DFT results

According to PET-OMat-S (machine-learned potential), a neutral Ta-on-Nb antisite (6-fold site) in Ta2Nb3C4 (C2/m) (27-atom cell, from the pure elements) has a formation energy E_f of -0.26 eV.
According to PET-OMat-S (machine-learned potential), a neutral Ni vacancy (11-fold site) in TiNi5Si (P4/mmm) (28-atom cell, from the pure elements) has a formation energy E_f of 1.76 eV.
At the r²SCAN-L level, neutral antisite magnesium on the phosphorus sublattice (Mg_P) (site 1 of 3) in magnesium phosphide (Mg5P8) (C2/m, No. 12) (26-atom cell, P-rich) (remark: doubtful: it includes the strain energy of another functional's geometry) shows a formation energy E_f of 4.22 eV.
At the r2SCAN level, neutral antisite lanthanum on the zinc sublattice (La_Zn) (site 1 of 3) in intermetallic La2Ag3Zn4In (P-4m2, No. 115) (30-atom cell, from the pure elements) shows a formation energy E_f of 0.95 eV.
At the PET-MAD-S 1.6 (machine-learned potential) level, neutral interstitial hydrogen (H_i) in intermetallic Rh2Cu5 (P-1, No. 2) (28-atom cell, Cu-rich) shows a formation energy E_f of 0.16 eV.
At the vdW-DF-cx level, a neutral P vacancy (site 1 of 2) in In5N3P2 (R3m) (30-atom cell, from the pure elements) (remark: doubtful: it includes the strain energy of another functional's geometry) shows a formation energy E_f of 0.42 eV.
According to PBEsol, neutral interstitial hydrogen (H_i) in intermetallic ScPdCuSn (F-43m, No. 216) (32-atom cell, from the pure elements) has a formation energy E_f of 0.40 eV.
At the r²SCAN+rVV10 level, a neutral rubidium vacancy (V_Rb) in rubidium chromium hydride (Rb2CrH5) (P4/mmm, No. 123) (32-atom cell, from the pure elements) (remark: not the ground state) shows a formation energy E_f of 3.92 eV.
At the r2SCAN level, a neutral Si vacancy (site 3 of 3) in Ca2Ni3ZnSi4 (P-4m2) (30-atom cell, from the pure elements) shows a formation energy E_f of 1.98 eV.
At the PBEsol level, a neutral niobium vacancy (V_Nb) (site 1 of 3) in intermetallic Ta2Nb5 (I4/mmm, No. 139) (35-atom cell, Nb-rich) shows a formation energy E_f of 3.04 eV.
At the PET-OMAD-S (machine-learned potential) level, a neutral N vacancy (site 1 of 4) in NbW2AlN4 (Pm) (32-atom cell, from the pure elements) shows a formation energy E_f of 2.34 eV.
At the HSE06 level, a neutral tantalum vacancy (V_Ta) in tantalum titanium carbide (TaTi3C4) (Pm-3m, No. 221) (32-atom cell, from the pure elements) (remark: doubtful: it includes the strain energy of another functional's geometry) shows a formation energy E_f of 8.94 eV.